DFT-PBEsol gives orthorhombic Nb2PdPt5 intermetallic (space group C222) a compression modulus of 274 GPa.
In experiments on Zr2InC (MAX phase, P63/mmc), the bulk modulus is 127 GPa. PET-OMAD-S (machine-learned potential) gives Zr2InC (space group R3m) a compression modulus of 110 GPa.
DFT-PBEsol predicts that orthorhombic MgAuZn intermetallic (space group Imma) has a compression modulus of 102 GPa.
DFT-PBEsol gives rhombohedral vanadium manganese silicide V2Mn3Si (space group R-3m) a compression modulus of 244 GPa.
DFT-PBEsol gives trigonal Sr3Se2Te (space group P-3m1) a compression modulus of 42 GPa.
EAM (force field) gives Ti6PdAu (space group Pm-3) a compression modulus of 110 GPa.
DFT-PBEsol predicts that cubic LiNbIrTl intermetallic (space group F-43m) has a compression modulus of 167 GPa.
PET-MAD-S 1.6 (machine-learned potential) gives tetragonal Fr2AuScBr2Cl4 (space group I4/mmm) a compression modulus of 20 GPa.
DFT-PBEsol predicts that cubic ordered PdAl0.75Ga0.25 (space group Im-3m) has a compression modulus of 170 GPa.
DFT-PBEsol predicts that La2BCl (space group R-3m) has a compression modulus of 56 GPa.
PET-OMat-S+D3(BJ) (machine-learned potential) gives tetragonal beryllium zinc telluride BeZnTe2 (space group I-42d) a compression modulus of 54 GPa.
DFT-HSE06 predicts that tetragonal Mg3Sc2Ru intermetallic (space group P4/mmm) has a compression modulus of 59 GPa.
MACE-MPA-0 (machine-learned potential) predicts that V2CrMoPt8 (space group Fmmm) (remark: not the ground state) has a compression modulus of 256 GPa.
PET-OMat-S (machine-learned potential) predicts that tetragonal BaLaCa2Pt intermetallic (space group P4/mmm) has a compression modulus of 28 GPa.
DFT-HSE06 gives orthorhombic hafnium niobium nickel silicide HfNbNiSi3 (space group Amm2) a compression modulus of 154 GPa.
MACE-MPA-0 (machine-learned potential) predicts that tetragonal barium aluminum selenide BaAl2Se4 (space group I4/m) has a compression modulus of 22 GPa.
MACE-MPA-0 (machine-learned potential) gives BaRuN (space group P42/mmc) a compression modulus of 61 GPa.
DFT-r2SCAN predicts that monoclinic Ba4ZnBi5 intermetallic (space group C2/m) has a compression modulus of 29 GPa.
MACE-MPA-0 (machine-learned potential) predicts that tetragonal ordered K0.25Rb0.75SrBi (space group I4mm) has a compression modulus of 12 GPa.
PET-MAD-S 1.6 (machine-learned potential) predicts that rhombohedral thallium potassium fluoride TlKF2 (space group R-3m) has a compression modulus of 35 GPa.
SevenNet-0 (machine-learned potential) predicts that cubic ordered RbTa0.75Nb0.25O3 (space group Im-3m) has a compression modulus of 182 GPa.
rVV10 predicts that trigonal P2Se3 (space group P-3m1) has a compression modulus of 42 GPa.
rVV10 predicts that rhombohedral vanadium tungsten oxide V2W2O11 (space group R-3m) has a compression modulus of 64 GPa.
DFT-PBEsol gives monoclinic ordered Mg0.25Cd0.5Zn0.25S (space group Pm) a compression modulus of 64 GPa.